DFT results

With HSE, we obtain for Pb substituting for Ba in BaO4Sr3 (No. 65) (1 in 4) a calculated max. energy gap near EF of 3.595 eV and a calculated energy of the lowest unoccupied state relative to the highest occupied state of 3.595 eV.
With LAK, we obtain for KNa2P(110) surface (No. 225) (10.1 Å film) (remark: doubtful: it includes the strain energy of another functional's geometry) a surface energy per unit area of 0.40 J/m2.
Calculations on Al9Co2Y3 (No. 71) with r2SCAN+rVV10+SOC yield an electronic DOS in a window of about ±0.4 eV centered on the Fermi energy of 0.386 states/eV per atom.
Calculations on a sheet of HfS2 (No. 166) (3 layers) with r2SCAN+rVV10 yield a VBM depth below vacuum of 6.69 eV.
Calculations on Si substituting for Bi in NaCl-type BiLu (25% Si) with revTPSS yield an electronic DOS in a window of about ±0.4 eV centered on the Fermi energy of 0.348 states/eV per atom.
With SevenNet-l3i5 (machine-learned potential), we obtain for Cd2HgMg2S4Se (No. 44) a ΔHf of -0.72 eV/atom.
Calculations on AsBa2Bi5 (No. 8) with r²SCAN yield a ΔHf of -0.58 eV/atom.
With r²SCAN, we obtain for Zn substituting for Co in Fe2CoPd9 (P4/mmm) (1 in 4) (remark: doubtful: the run may have ended in a false, metastable or unconverged electronic or spin state) an a of 3.866 angstrom, a c-axis length of 11.52 angstrom and an average distance from the impurity site to the 12 nearest atoms of 2.741 angstrom.
Calculations on a neutral O interstitial in Al3N8Sc5 (No. 81) (32-atom cell) with r²SCAN yield a maximum atomic displacement in the host lattice of 0.778 angstrom.
Calculations on As2Ba5P (No. 40) with GGA-PBEsol yield a ΔHf of -0.99 eV/atom.
Calculations on neutral interstitial O in O8ScSi2Ta (No. 82) (24-atom cell, from the pure elements) with WC (remark: doubtful: it includes the strain energy of another functional's geometry) yield an energy of formation of 2.38 eV.
Calculations on Se substituting for Ga in hexagonal GaO3Y (No. 185) (1 in 6) with HSE (remark: doubtful: differences from other cells or methods may come from unequal k-meshes, smearings or other settings) yield a largest local spin magnetic moment μ_spin of 0.235 Bohr magnetons.